Simulation summary

theta-TaN, Zr atom occupying a Ta lattice site paired with a Ta vacancy (ZrTa–VTa), in the lowest-energy configuration along its migration path
functional: r2SCAN meta-GGA
remark: a rival form or path lies close; not checked against measurements
relaxation volume: -0.7 Å^3

the reaction CH2CHCH2O* → CH2CHCH2* + O* on Ni(111)
functional: harmonic transition-state theory on optB88-vdW//rev-vdW-DF2
remark: the same calculation in rev-vdW-DF2 missed its lab check on barriers
200 °C forward rate constant, log10(k/s⁻¹): 8.6
300 °C forward rate constant, log10(k/s⁻¹): 9.4
400 °C forward rate constant, log10(k/s⁻¹): 10.0
log10 of the backward rate constant in site⁻¹ s⁻¹ at 300 °C and unit coverages: 3.2

reaction Ru(dmpd)2* → Ru(CH3C(CH)CHC(CH2)CH3)(dmpd)* + H* on Ru(0001) precovered with 5.0 O per nm², 1.59 nm² cell, dmpd: 2,4-dimethylpentadienyl
functional: harmonic transition-state theory on rev-vdW-DF2
remark: this method missed its lab check on clean surfaces' barriers; may be too fast, as any rise to the separated fragments isn't counted
200 °C forward rate constant, log10(k/s⁻¹): 11.8
300 °C forward rate constant, log10(k/s⁻¹): 12.1
400 °C forward rate constant, log10(k/s⁻¹): 12.3

W2C (P-31m), F at an interstitial site (F_i), lowest-energy site, F coordinated by 8 C and 6 W
functional: r2SCAN meta-GGA
ħω_min of the three F normal modes (frozen host): 13 meV
F LVM energy (middle of 3 modes, fixed host): 13 meV
energy of the highest of the three local vibrational modes of F in a frozen host lattice: 45 meV

S adatom on the mixed Si/Ti-terminated Ti5Si3(0001) surface, 2.1 S/nm², most stable site
functional: r2SCAN+rVV10 on rescaled rev-vdW-DF2 geometries
remark: the same calculation in rev-vdW-DF2 missed its lab check on pure metals; the slab may have a lower magnetic state
ΔE_ads for H2S(g) + * → S* + H2(g) (negative if exothermic): -3.27 eV

H-covered Si(111), reaction CH3(g) + H* → CH4(g) (abstraction by a radical) at a surface Si atom, 1.15 nm² cell
functional: transition-state theory on HSE06-D3(BJ)//r2SCAN+rVV10
remark: r2SCAN+rVV10 missed its lab check on barriers
decadic logarithm of the rate per available site in 1/s, from the gas phase over the barrier, at 1 Torr and 400 °C: 4.2
decadic logarithm of the rate per available site in 1/s, from the gas phase over the barrier, at 1 Torr and 600 °C: 4.3
decadic logarithm of the rate per available site in 1/s, from the gas phase over the barrier, at 1 Torr and 800 °C: 4.4
decadic logarithm of the rate per available site in 1/s, from the gas phase over the barrier, at 1 Torr and 1000 °C: 4.4

NbC (Fm-3m), F at an interstitial site (F_i), F on the C site with the host atom pushed off it, p(F2) = 1 bar, assuming no compound formation
functional: RPBE on rescaled r2SCAN geometries
remark: not checked against measurements; the defect's cell may have distorted, which slightly raises its energy
common logarithm of the equilibrium F-to-host atom ratio in solid solution at 100 °C: -27.2
common logarithm of the equilibrium F-to-host atom ratio in solid solution at 400 °C: -16.4
common logarithm of the equilibrium F-to-host atom ratio in solid solution at 800 °C: -11.2

TiAl3 (I4/mmm), I bound to the Ti vacancy, I with 3 Ti and 9 Al neighbors, one Al leaving its site to form the antisite Al_Ti
functional: PBEsol on rescaled r2SCAN geometries
remark: not checked against measurements; the lowest interstitial has a host atom off its site, which may take a high barrier to reach; a lower, broken-up form of the interstitial isn't counted
binding energy E_b between the vacancy and the I interstitial (zero-point vibrations omitted, positive if binding is favourable): 3.26 eV
zero-point-corrected vacancy binding energy E_bind of interstitial I (ZPE from r2SCAN, positive when binding is favorable): 3.26 eV

cubic BAs (F-43m), P at an interstitial site (P_i), charge state -1
functional: r2SCAN + T-matrix
remark: not checked against measurements
lowest resonant phonon-scattering frequency, sharp or broad, from the scattering phase shifts: 3.8 THz

two-layer WSSe stack with atomic planes Se, W, S, S, W, Se from bottom to top, under interlayer sliding from AbA BcB into AbA CaC stacking, -2% in-plane biaxial strain, sites labeled bottom to top, uppercase for anions and lowercase for cations
functional: HSE06-D3(BJ) on r2SCAN+rVV10 geometries
remark: not checked against measurements
change in the electrostatic potential rise from the vacuum below to the vacuum above: 104.4 mV
switchable 2D polarization (half the absolute change in out-of-plane dipole moment per unit area): 0.462 pC/m

MoCp(CO)2(NO) adsorbed on Mo(321) precovered with 10.8 H per nm², surface cell area 1.67 nm²
functional: RPBE//rev-vdW-DF2
remark: the same calculation in rev-vdW-DF2 missed its lab check on clean surfaces; an adsorbed state may be short-lived
surface binding energy of the adsorbate, E_b (negative if bound): -1.41 eV

(01-12) surface of α-AlF3 at its hexacoordinate site, reaction AlI* + F* + SiI4(g) → AlI2* + SiFI3(g) at a top Al atom (originally bonded to 6 F), 1.92 nm² surface cell
functional: ωB97M-V//r2SCAN+rVV10
remark: not checked against measurements; a state may be metastable
ΔE_uptake of the ligand: 0.47 eV